{"formula": "TiPdNi2Si4", "sg": "Pm", "xc": "PBEsol", "shortest distance from Ni to its first shell of neighbours [Å]": 2.332, "longest distance from Ni to its first shell of neighbours [Å]": 2.964}
{"formula": "monoclinic NiCu₃Al₃", "sg": "Cm", "xc": "PBEsol", "shortest distance from Ni to its first shell of neighbours [Å]": 2.463, "longest distance from Ni to its first shell of neighbours [Å]": 3.099}
{"formula": "monoclinic Zr₂TiNiSi₄", "sg": "Pm", "xc": "PBE", "shortest distance from Ni to its first shell of neighbours [Å]": 2.371, "longest distance from Ni to its first shell of neighbours [Å]": 2.525}
{"formula": "monoclinic Ru₂CoNiSi₈", "sg": "Cm", "xc": "r²SCAN", "shortest distance from Ni to its first shell of neighbours [Å]": 2.276, "longest distance from Ni to its first shell of neighbours [Å]": 2.394}
{"formula": "Ni2Cu5", "sg": "C2/m", "xc": "PBE", "shortest distance from Ni to its first shell of neighbours [Å]": 2.516, "longest distance from Ni to its first shell of neighbours [Å]": 2.553}
{"formula": "monoclinic Ni₂Pt₂GeSi₃", "sg": "Pm", "xc": "PBEsol", "shortest distance from Ni to its first shell of neighbours [Å]": 2.267, "longest distance from Ni to its first shell of neighbours [Å]": 2.928}
{"formula": "PtNi3Ge4", "sg": "Pm", "xc": "PBEsol", "shortest distance from Ni to its first shell of neighbours [Å]": 2.300, "longest distance from Ni to its first shell of neighbours [Å]": 2.844}
{"formula": "monoclinic Fe₇Co₅Ni₂", "sg": "P2/m", "xc": "PBEsol", "shortest distance from Ni to its first shell of neighbours [Å]": 2.395, "longest distance from Ni to its first shell of neighbours [Å]": 2.786}
{"formula": "monoclinic PtPdNi₂Ge₄", "sg": "Pm", "xc": "PBEsol", "shortest distance from Ni to its first shell of neighbours [Å]": 2.369, "longest distance from Ni to its first shell of neighbours [Å]": 2.494}
{"formula": "monoclinic PtNi₃GeSi₃", "sg": "Pm", "xc": "r²SCAN", "shortest distance from Ni to its first shell of neighbours [Å]": 2.237, "longest distance from Ni to its first shell of neighbours [Å]": 2.856}
{"formula": "monoclinic PtNiGeSi", "sg": "Pm", "xc": "PBE", "shortest distance from Ni to its first shell of neighbours [Å]": 2.286, "longest distance from Ni to its first shell of neighbours [Å]": 2.910}
{"formula": "orthorhombic MnCoNi₂", "sg": "Pmmm", "case": "-2.4% equibiaxial strain in (001), other strain components zero", "xc": "PBEsol", "remark": "not the ground state; doubtful", "shortest distance from Ni to its first shell of neighbours [Å]": 2.410}